{"formula": "4H-SiC", "case": "Cu_{C}, polytype 4H, site C(k), defect charge +3, Cu off-site after relaxation, scattering by free carriers excluded, direction-averaged", "xc": "PBEsol (partly with r²SCAN force constants) + T-matrix and Boltzmann transport", "remark": "the same calculation in r2SCAN missed its lab check on dopants that give free carriers; the defect's scattering is probably a little low; may not be converged in the phonon mesh; from a small supercell, whose images affect the defect strongly", "n_defect for a 10% reduction in κL at 300 K [cm⁻³]": 2e+18, "n_defect for a 50% reduction in κL at 300 K [cm⁻³]": 3.3e+19}